HSE06 on r²SCAN geometries predicts that a Zn atom (bonded to 4 O; 3.59 Å from the defect) at an O vacancy holding one H (charge +1; as H on metal; the missing O was bonded to 2 Ga and 1 Zn; nearest metals Zn at 1.9 Å, Ga at 1.9 Å, Ga at 1.9 Å, Ga at 3.2 Å and Ga at 3.4 Å) in amorphous InGaZnO_x (In/Ga/Zn molar ratio 1/1/4) (remark: such values missed their lab check; a learned potential made the glass) has a ⁶⁷Zn quadrupole coupling constant (C_Q) of -18.9 MHz.
DFT-r2SCAN predicts that a Zn atom (bonded to 4 O; 3.35 Å from the defect) at interstitial H (charge -1; as a hydroxyl; nearest metals Ga at 2.4 Å, Zn at 2.5 Å, Zn at 2.6 Å, In at 2.7 Å and In at 2.8 Å) in amorphous InGaZnO4 (cooled at 3 K/ps) (remark: such values missed their lab check; a learned potential made the glass; metals trap two of the electrons, and in HSE06 such forms are almost never as stable as charge +1; includes a lasting rearrangement of the glass) has a ⁶⁷Zn quadrupole coupling constant (C_Q) of 26.5 MHz and an asymmetry parameter of the nuclear quadrupole interaction of 0.17.
LAK on r²SCAN geometries predicts that a Zn atom (bonded to 4 O at 1.89 to 2.46 Å) in amorphous gallium zinc oxide with an atomic Ga:Zn ratio of 1:1 (sample 1, generated by quenching, no defect introduced) (remark: such values missed their lab check; a learned potential made the glass) has a ⁶⁷Zn quadrupole coupling constant (C_Q) of 44.2 MHz.
LAK on r²SCAN geometries predicts that a Zn atom (bonded to 4 O at 1.88 to 2.08 Å) (the lower in coupling of 2 such) in amorphous indium zinc oxide with an atomic In:Zn ratio of 1:5 (sample 1, generated by quenching, no defect introduced) (remark: such values missed their lab check; a learned potential made the glass) has a ⁶⁷Zn quadrupole coupling constant (C_Q) of -30.3 MHz.
HSE06 on r²SCAN geometries gives a Zn atom (bonded to 4 O; 3.18 Å from the defect) at an O vacancy holding one H (charge +1; as H on metal; the missing O was bonded to 3 In and 1 Zn; nearest metals Zn at 2.0 Å, In at 2.2 Å, In at 2.2 Å, In at 2.7 Å and Zn at 3.3 Å) in amorphous indium zinc oxide with an atomic In:Zn ratio of 1:1 (remark: such values missed their lab check; a learned potential made the glass) a ⁶⁷Zn quadrupole coupling constant (C_Q) of -17.5 MHz.
HSE06 on r²SCAN geometries gives a Zn atom (bonded to 4 O at 1.89 to 2.08 Å) in amorphous gallium zinc oxide with an atomic Ga:Zn ratio of 1:2 (sample 1, generated by quenching, no defect introduced) (remark: such values missed their lab check; a learned potential made the glass) a ⁶⁷Zn quadrupole coupling constant (C_Q) of 18.0 MHz.
HSE06 on r²SCAN geometries predicts that a Zn atom (bonded to 4 O; 3.60 Å from the defect) at an O vacancy holding one H (charge +1; as H on metal; the missing O was bonded to 1 In and 3 Zn; nearest metals Zn at 2.0 Å, Zn at 2.0 Å, In at 2.4 Å, Zn at 2.4 Å and Zn at 3.2 Å) in amorphous indium zinc oxide with an atomic In:Zn ratio of 1:3 (remark: such values missed their lab check; a learned potential made the glass; the sign means little, as η is near 1) has a ⁶⁷Zn quadrupole coupling constant (C_Q) of -16.6 MHz.
LAK on r²SCAN geometries gives a Zn atom (bonded to 4 O; 3.81 Å from the defect) at interstitial H (charge -1; as H on metal; nearest metals Zn at 1.7 Å, In at 1.9 Å, Zn at 2.8 Å, Zn at 2.9 Å and Zn at 3.2 Å) in amorphous InGaZnO_x (In/Ga/Zn molar ratio 1/3/6) (remark: such values missed their lab check; a learned potential made the glass; usually not the lowest form at this charge) a ⁶⁷Zn quadrupole coupling constant (C_Q) of 19.9 MHz.